{"compound": "tetragonal Na5Eu4Si4O16F", "space_group": "I-4, no. 82", "method": "r²SCAN", "root-mean-square displacement of sodium along the c axis at 298 K [Å]": 0.183, "u_rms,⊥c(Na, 298 K) [Å]": 0.120, "root-mean-square displacement of europium along the c axis at 298 K [Å]": 0.074, "u_rms,⊥c(Eu, 298 K) [Å]": 0.070, "root-mean-square displacement of silicon along the c axis at 298 K [Å]": 0.065, "u_rms,⊥c(Si, 298 K) [Å]": 0.073}
{"compound": "trigonal Ag2FeInO4", "space_group": "P-3m1, no. 164", "method": "r2SCAN+U", "root-mean-square displacement of silver along the c axis at 298 K [Å]": 0.073, "u_rms,⊥c(Ag, 298 K) [Å]": 0.123, "root-mean-square displacement of iron along the c axis at 298 K [Å]": 0.087, "u_rms,⊥c(Fe, 298 K) [Å]": 0.075, "root-mean-square displacement of indium along the c axis at 298 K [Å]": 0.087, "u_rms,⊥c(In, 298 K) [Å]": 0.066}
{"compound": "tetragonal RbAl(NH2)4", "space_group": "P4/n, no. 85", "method": "r2SCAN+rVV10", "root-mean-square displacement of rubidium along the c axis at 298 K [Å]": 0.218, "u_rms,⊥c(Rb, 298 K) [Å]": 0.145, "root-mean-square displacement of aluminum along the c axis at 298 K [Å]": 0.123, "u_rms,⊥c(Al, 298 K) [Å]": 0.115, "root-mean-square displacement of nitrogen along the c axis at 298 K [Å]": 0.144, "u_rms,⊥c(N, 298 K) [Å]": 0.154}
{"compound": "Li5GaS4", "space_group": "P21/m", "method": "r²SCAN", "Li a-axis RMS displacement at 298 K [Å]": 0.160, "rms displacement u_rms of Li along [010] at T = 298 K [Å]": 0.165, "root-mean-square displacement of lithium along the c axis at 298 K [Å]": 0.164, "Ga a-axis RMS displacement at 298 K [Å]": 0.098, "rms displacement u_rms of Ga along [010] at T = 298 K [Å]": 0.106, "root-mean-square displacement of gallium along the c axis at 298 K [Å]": 0.109}